A neutral Vac_O center (next to 1 Sn and 3 Zn) in SnZn4GeO8 in #12 (28-atom supercell, elemental reference states) was studied in MACE-MPA-0+D3(BJ) (machine-learned potential), where its defect formation energy equals 4.10 eV. Within HSE06, a neutral Vac_La center (next to 3 Au, 2 Ir and 1 Pd) in Au4PdIr3La8 in #166 (32-atom supercell, elemental reference states) (remark: doubtful: it includes the strain energy of another functional's geometry) is found to have a defect formation energy of 2.58 eV. A neutral Vac_Si center (site 3 of 3) in InPd3La2Si4 in #115 (30-atom supercell, elemental reference states) was studied in PET-OMat-S (machine-learned potential), where its defect formation energy equals 1.13 eV. Within PET-OMat-S (machine-learned potential), a neutral B-on-Mn antisite in TaMnB4 in P6/mmm (48-atom cell, from the pure elements) is found to have a defect formation energy of 3.58 eV. Within HSE06, a neutral Co_i center in Co4Ba3Ge4 in #217 (33-atom supercell, elemental reference states) (remark: doubtful: it includes the strain energy of another functional's geometry) is found to have a defect formation energy of 2.77 eV. Within r2SCAN+D3(BJ)-ATM, a neutral Vac_Na center in TaNaN2 in #122 (32-atom supercell, elemental reference states) is found to have a defect formation energy of 3.91 eV. Within r2SCAN+D3(BJ), a neutral Vac_Hf center (site 3 of 3) in Ta2Hf3S2Se8 in #8 (30-atom supercell, elemental reference states) is found to have a defect formation energy of 5.61 eV. Within PBEsol, a neutral Ga vacancy (next to 2 N) in Ga4NP2Sb in Pmm2 (32-atom cell, from the pure elements) is found to have a defect formation energy of -0.05 eV. A neutral Cu_Pt center (5-fold site) in Ga4CuPt3Y2 in #115 (30-atom supercell, elemental reference states) was studied in r2SCAN+SOC (remark: doubtful: it includes the strain energy of another functional's geometry), where its defect formation energy equals 1.47 eV. A neutral Al_V center in AlRh6V in #123 (32-atom supercell, elemental reference states) was studied in PBEsol, where its defect formation energy equals -0.03 eV. A neutral S interstitial in RaHfS3 in Amm2 (30-atom cell, from the pure elements) was studied in AM05 (remark: doubtful: it includes the strain energy of another functional's geometry), where its defect formation energy equals 2.72 eV. Within AM05, a neutral Sc_i center in Sc5CSe4 in #87 (30-atom supercell, elemental reference states) (remark: doubtful: it includes the strain energy of another functional's geometry) is found to have a defect formation energy of 3.15 eV.